crystal & symmetry & case & method & remark & overall reaction energy per removed atom [eV] \\
\hline
bulk iron & Im-3m & etch reaction Fe(s) + CH3COOH(g) → Fe(CH3COO)(g) + 0.5 H2(g) & rev-vdW-DF2//r2SCAN+rVV10 & only r2SCAN+rVV10 has a lab check's verdict & 3.82 \\
bulk CaO & Fm-3m & etch reaction CaO(s) + 2 Htfac(g) → Ca(tfac)2(g) + H2O(g) (tfac = trifluoroacetylacetonate) & RPBE//r2SCAN+rVV10 & only r2SCAN+rVV10 has a lab check's verdict & -0.62 \\
α-AlF3(01-12), 5c site & - & reaction Al* + 3 F* + 3 CH3SH(g) → Al vacancy + Al(SCH3)3(g) + 3 HF(g) at a top Al atom (originally bonded to 5 F), surface unit cell of 1.92 nm² & rev-vdW-DF2//r2SCAN+rVV10 & r2SCAN+rVV10 missed its lab check on which materials etch & 6.97 \\
bulk SrF2 & Fm-3m & etch reaction SrF2(s) + 2 pyridine(g) → SrF2(py)2(g) (py = pyridine) & HSE06-D3(BJ)//r2SCAN+rVV10 & only r2SCAN+rVV10 has a lab check's verdict & 2.76 \\